First-principles data

| crystal | system | functional | remark | band composition (share of the assigned motion) [%] |
|---|---|---|---|---|
| β-Si3N4(0001) with 6.0 NH2 and 6.0 NH per nm² | band of the Hf-N stretch of N bonded to two C and Hf (mixed with the torsion of CH3 bonded to N; one mode per cell) at the reacting site after the step N-H* + HfCp(NMe2)3 → N-Hf(C5H5)(NMe2)2* + HNMe2, 1.5 nm² cell | r2SCAN+rVV10 | the product may have lower forms; less sure, as it couples to atoms that were held | 53 |
| (101)-oriented alpha-cristobalite SiO2 with 4.9 Q3 Si-OH surface sites per nm² | band of the torsion of OH bonded to Si (one mode per cell) at the reacting site before the step Hf-O-H* + ZnEt2 → Hf-O-ZnEt* + C2H6 (earlier: HfCl4 binds at O-H and loses Cl as HCl, then H2O replaces the grafted group's Cl with OH, releasing HCl (three times)), 1.6 nm² per periodic cell | r2SCAN+rVV10 | - | 76 |
| α-Al2O3(0001) (hydroxylated, bridging OH: 15.3 nm⁻²) | band of the bend of OH bonded to two Al (mixed with the Al-O stretch of OH bonded to two Al; the 3rd highest in wavenumber of 4 such; 2 modes per cell) at the reacting site after the step O-H* + Hf(MeCp)2Me(OMe) → O-Hf(MeCp)2(OMe)* + CH4, 1.4 nm² per periodic cell | r2SCAN+rVV10 | the product may have lower forms; less sure, as it couples to atoms that were held | 38 |
| Si(001)-2×1 surface without adsorbates | band of the symmetric Si-Cl stretch of Cl bonded to Si (mixed with the motion of the slab's own bonds; Si-Si stretch of Si bonded to three Cl and Si; the lower in wavenumber of 2 such; one mode per cell) at the reacting site after the step SiHCl3(g) → SiCl3* + H* (at the two atoms of one dimer (bare Si and bare Si)), 2.4 nm² per periodic cell | r2SCAN+rVV10 | the product may have lower forms; less sure, as it couples to atoms that were held | 41 |
| clean (-111) facet of m-HfO2 | band of the skeletal bend at N bonded to two C and Hf (mixed with the Hf-N stretch of N bonded to two C and Hf; rock of CH3 bonded to N; the higher in wavenumber of 2 such; one mode per cell) at the reacting site after the step SiMe2(NMe2)2 → SiMe2(NMe2)* + NMe2*, 1.3 nm² per periodic cell | r2SCAN+rVV10 | the product may have lower forms | 38 |